| Compound | System | Method | Remark | O 1s XPS binding energy shift (initial-state approximation) referenced to the mean of all O sites in the defect-free film [eV] | Initial-state O 1s core-level binding energy shift relative to the same atom in the defect-free structure [eV] |
|---|---|---|---|---|---|
| amorphous-phase InGaZnO4 | O atom (neighbours Ga at 1.86 Å (which has 4 O), Zn at 1.99 Å (4 O), In at 2.14 Å (6 O); 2.71 Å from the defect) at an O vacancy (charge 0; the missing O was bonded to 3 In and 1 Zn; nearest metals In at 1.5 Å, In at 2.0 Å, In at 2.4 Å, Zn at 2.5 Å and Zn at 3.1 Å) | r2SCAN meta-GGA | not checked against measurements; a learned potential made the glass; with the core hole its sign may differ | 0.35 | 0.31 |